DFT results

Cs2Ni3S4 in #194; r2SCAN+rVV10 shifted to the HSE06 gap; zero-frequency electronic refractive index 2.35; electronic part of the relative permittivity (εel) 5.54; 589 nm refractive index 2.56; long-wavelength refractive-index anisotropy 0.160; birefringence at 589 nm 0.176; direct absorption onset at α = 1 μm⁻¹ 2.79 eV
Na3Fe2Se4 in #62; r2SCAN shifted to the HSE06 gap; zero-frequency electronic refractive index 2.36; electronic part of the relative permittivity (εel) 5.58; 589 nm refractive index 2.70; long-wavelength refractive-index anisotropy 0.275; birefringence at 589 nm 0.495; direct absorption onset at α = 1 μm⁻¹ 2.37 eV
C16H10Fe4O12S4 in #2; r2SCAN+rVV10 shifted to the HSE06 gap; zero-frequency electronic refractive index 1.95; electronic part of the relative permittivity (εel) 3.81; 589 nm refractive index 2.04; long-wavelength refractive-index anisotropy 0.081; birefringence at 589 nm 0.159; Abbe number (νd) 12
NaAg2Bi3S6 in #12; r2SCAN shifted to the HSE06 gap with spin–orbit coupling; zero-frequency electronic refractive index 3.67; electronic part of the relative permittivity (εel) 13.5; 589 nm refractive index 4.65; long-wavelength refractive-index anisotropy 0.252; birefringence at 589 nm 0.347; direct absorption onset at α = 1 μm⁻¹ 1.53 eV